First-principles data

the gas-phase ligand exchange IrCl(CO)3 + SiH3N(CH3)2 → Ir(N(CH3)2)(CO)3 + SiH3Cl / PBE0-D3(BJ)//ωB97X-D3(BJ) (remark: not checked against measurements) / enthalpy of reaction at 298 K: 46.6 kJ/mol
gas-phase oxidative-addition pathway from Pt(PF3)3 + CH4 to PtH(CH3)(PF3)3 / ωB97M-V//ωB97X-D3(BJ) (remark: this method missed its lab check on transition metals' reaction enthalpies; the path may end in a higher isomer of the product) / enthalpy of reaction at 298 K: 70.2 kJ/mol / Gibbs free energy of reaction at 100 °C and 1 bar: 123.3 kJ/mol / Gibbs free energy of reaction at 200 °C and 1 bar: 137.4 kJ/mol / Gibbs free energy of reaction at 300 °C and 1 bar: 151.3 kJ/mol / Gibbs free energy of reaction at 400 °C and 1 bar: 164.8 kJ/mol
gas-phase ligand exchange Ni(EtCp)2 + AlCl3 → Ni(EtCp)Cl + Al(EtCp)Cl2 / PW6B95-D3(BJ)//ωB97X-D3(BJ) (remark: not checked against measurements) / enthalpy of reaction at 298 K: 44.4 kJ/mol
insertion channel of the gas-phase SiHCl + Al(CH3)3 reaction leading to Al(SiHClCH3)(CH3)2 / PBE0-D3(BJ)//ωB97X-D3(BJ) (remark: an atom bridges the metal and another atom in the product) / enthalpy of reaction at 298 K: -208.3 kJ/mol
gas-phase proton-transfer reaction Nb(OH)3F2 + H2O → Nb(OH)4F + HF / CCSD(T)//ωB97X-D3(BJ) (remark: the same calculation in ωB97M-V missed its lab check on transition metals' reaction enthalpies) / enthalpy of reaction at 298 K: 32.3 kJ/mol
gas-phase formation of Mo(CH3)F5 and Ga(CH3)2F from MoF6 and Ga(CH3)3 via ligand exchange / CCSD(T)//ωB97X-D3(BJ) (remark: not checked against measurements) / enthalpy of reaction at 298 K: -13.9 kJ/mol
gas-phase proton-transfer reaction AlH2(CH3) + H2 → AlH3 + CH4 / r²SCAN-D4//ωB97X-D3(BJ) / enthalpy of reaction at 298 K: -9.4 kJ/mol
abstraction Sn(CH3)4(g) + H(g) → Sn(CH2)(CH3)3(g) + H2(g) / ωB97M-V//ωB97X-D3(BJ) / enthalpy of reaction at 298 K: -1.4 kJ/mol / Gibbs free energy of reaction at 100 °C and 1 bar: -20.1 kJ/mol / Gibbs free energy of reaction at 200 °C and 1 bar: -25.2 kJ/mol / Gibbs free energy of reaction at 300 °C and 1 bar: -30.4 kJ/mol / Gibbs free energy of reaction at 400 °C and 1 bar: -35.6 kJ/mol
protolytic cleavage of a ligand from HfCl4 by (CH3)2NNH2 yielding Hf(CH3N(CH3)NH)Cl3 and HCl in the gas phase / r²SCAN-D4//ωB97X-D3(BJ) (remark: the same calculation in ωB97M-V missed its lab check on transition metals' reaction enthalpies) / enthalpy of reaction at 298 K: 15.6 kJ/mol
the gas-phase protolysis Nb(NH2)Cl4 + NH3 → Nb(NH2)2Cl3 + HCl / PW6B95-D3(BJ)//ωB97X-D3(BJ) (remark: the same calculation in ωB97M-V missed its lab check on transition metals' reaction enthalpies) / enthalpy of reaction at 298 K: 49.8 kJ/mol